Task: estimate the r2SCAN meta-GGA result for AgCu₂O₄ (P1̄).
Answer: modulus of elasticity in shear 24.4 GPa, Young modulus 65.6 GPa, Poisson's ratio 0.34, volumetric mass density 5.74 g/cm³, bulk modulus under hydrostatic loading 41.6 GPa and universal anisotropy index A^U 9.1

Task: estimate the r2SCAN meta-GGA result for HfAgZn (P6̄m2).
Answer: unscreened Drude ħω_p 5.14 eV, minimum unscreened plasma energy over polarizations 3.61 eV, lowest plasmon energy 13.65 eV, plasmonic quality factor −ε1/ε2 at 633 nm 0.51, solar absorptance of an opaque sample 38 % and luminous transmittance T_lum for a 10 nm thin film 22 %

Q: What does r2SCAN+rVV10 give for K₃LaU₂S₆ (C2/m)?
A: The mean atomic volume is 27.6 Å3/atom.

Task: estimate the r2SCAN+rVV10 result for Tl₃Er₂TmTe₆ (C2/m).
Answer: out-of-plane hole effective mass (⊥ ab) 0.15 m_e, effective mass of holes in the a direction 0.28 m_e and hole effective mass along b 0.28 m_e

Task: estimate the r2SCAN meta-GGA result for SrLa₅Al₃ (P6₃/mcm).
Answer: R(450 nm) 61 %, R(550 nm) 58 %, R(633 nm) 63 % and R(650 nm) 63 %

Q: What does r2SCAN meta-GGA give for FeNiRh4In2 (P4/mmm)?
A: The mean Bader charge on iron atoms is 0.73 e, the mean Bader charge on nickel atoms is 0.23 e, the mean Bader charge on rhodium atoms is -0.59 e and the mean Bader charge on indium atoms is 0.69 e.

Q: What does r2SCAN+U+rVV10 give for C₂H₇Cl₂MnNO₂ (C2/c)?
A: The electron effective mass along the a axis is 4.0 m_e and the b-axis electron effective mass is 6.4 m_e.

Q: What does r2SCAN+rVV10 give for C₁₁H₅F₄NO (P1̄)?
A: The stiffness coefficient c24 is -16.6 GPa, the stiffness coefficient c25 is 7.0 GPa, the stiffness coefficient c26 is -4.1 GPa, the stiffness coefficient c34 is -8.3 GPa, the stiffness coefficient c35 is 3.2 GPa and the stiffness coefficient c36 is -6.1 GPa.

Task: estimate the r2SCAN meta-GGA result for LaTi2Pt2 (I4/mmm).
Answer: spectral extent of optical hyperbolicity 0.00 eV and mean imaginary dielectric constant ε₂ due to interband transitions at wavelengths of 800 to 2500 nm 27

Q: What does r2SCAN+rVV10 give for MgMnTe₄ (P2₁/c)?
A: The calculated lowest direct bandgap is 0.63 eV and the calculated electronic band gap Eg with SOC included is 0.48 eV.

Q: What does r2SCAN meta-GGA give for Mg₂Co₂Al (Immm)?
A: The ωp is 3.98 eV, the root-mean-square Fermi velocity is 4.78 ×10⁵ m/s, the ρλ is 16.6 ×10⁻¹⁶ Ω m², the minimum plasma frequency is 2.29 eV, the largest intraband plasma frequency is 5.65 eV and the ρλ product along the best axis is 9.41 ×10⁻¹⁶ Ω m².

Task: estimate the r2SCAN+U shifted to the HSE06 gap result for Na₃MnRh₃O₈ (R3̄m).
Answer: refractive index in the long-wavelength limit 2.32, optical permittivity ε_opt 5.36, 589 nm refractive index 2.49, Δn (long-wavelength limit) 0.407, birefringence at a wavelength of 589 nm 0.525 and direct absorption edge (α = 1 μm⁻¹) 2.52 eV

Q: What does r2SCAN+rVV10 give for C₆H₆NO₅P (Fdd2)?
A: The hole effective mass along c is 27 m_e, the hole effective mass along b is 28 m_e and the effective mass of holes in the a direction is 29 m_e.

Q: What does r2SCAN+rVV10 give for Pd3P2Se6S2 (P-3m1)?
A: The electron effective mass for density of states calculations is 0.82 m_e, the NC (300 K) is 1.9e+19 cm^-3, the energy of the next conduction band above the lowest one is 0.80 eV, the effective mass (holes) is 1.9 m_e, the m*_DOS,h is 3.6 m_e and the valence band effective density of states Nv at room temperature is 1.7e+20 cm^-3.

Q: What does r2SCAN meta-GGA give for Ni₂As (Cmc2₁)?
A: The interband imaginary permittivity ε″ at 0.5 eV is 64, the interband imaginary permittivity ε″ at 0.75 eV is 46, the interband imaginary permittivity ε″ at 1 eV is 43, the interband imaginary permittivity ε″ at 1.25 eV is 41, the interband imaginary permittivity ε″ at 1.5 eV is 31 and the interband imaginary permittivity ε″ at 2 eV is 22.

Q: What does r2SCAN meta-GGA give for Mn₆Ga₂N (P4/mmm)?
A: The absorption cross section per unit volume of a small sphere in water from 400 to 700 nm is 17 μm²/μm³ and the absorption cross section per unit volume of a small sphere in water from 700 to 1350 nm is 6.6 μm²/μm³.

Q: What does r2SCAN+U give for BaSrCeCrO6 (P1)?
A: The effective mass of electrons is 2.10 m_e.

Q: What does r2SCAN meta-GGA give for the Mössbauer signal from 119Sn nuclei in MnSn₂F₆ (C2/c)?
A: The δIS (Sn, rel. to CaSnO₃ or SnO₂) is 3.57 mm/s, the Sn quadrupole splitting is 2.09 mm/s, the principal component of the electric field gradient at the tin site is -25.1 ×10²¹ V/m² and the Sn-site field-gradient asymmetry parameter is 0.17.

Task: estimate the r2SCAN meta-GGA result for κ-Zr₉Mo₄Co.
Answer: R(450 nm) 57 %, R(550 nm) 59 %, R(633 nm) 62 % and R(650 nm) 62 %

Task: estimate the r2SCAN+rVV10 result for Cs6Po2O (P-3m1).
Answer: number of electrons in occupied 5p states per Cs atom 5.9, normalized first moment of the occupied Cs 5p projected density of states about the VBM -8.77 eV, number of electrons in occupied 6p states per Po atom 5.3, normalized first moment of the occupied Po 6p projected density of states about the VBM -0.51 eV, number of electrons in occupied 2p states per O atom 5.4 and normalized first moment of the occupied O 2p projected density of states about the VBM -0.22 eV

Q: What does r2SCAN+rVV10 give for C14H12BrNO4 (C2)?
A: The hole effective mass along c is 14 m_e.

Q: What does HSE06 hybrid DFT give for Mn₄SnH₂Si₄B₂O₁₈ (P1̄)?
A: The calculated lowest direct bandgap is 4.63 eV and the calculated electronic band gap Eg with SOC included is 4.54 eV.

Q: What does r2SCAN meta-GGA give for Ca₂PtInO₆ (P2₁/c)?
A: The logarithmic volume derivative of the magnetic moment is 2.15 and the bulk modulus under hydrostatic loading is 160 GPa.

Q: What does r2SCAN meta-GGA give for HfIrPdGa (I4̄m2)?
A: The number of electrons in occupied 5d states per Hf atom is 3.0, the centre of gravity of the occupied Hf 5d states with respect to the Fermi energy is -3.50 eV, the number of electrons in occupied 5d states per Ir atom is 8.0, the centre of gravity of the occupied Ir 5d states with respect to the Fermi energy is -3.25 eV, the number of electrons in occupied 4d states per Pd atom is 9.1 and the centre of gravity of the occupied Pd 4d states with respect to the Fermi energy is -4.19 eV.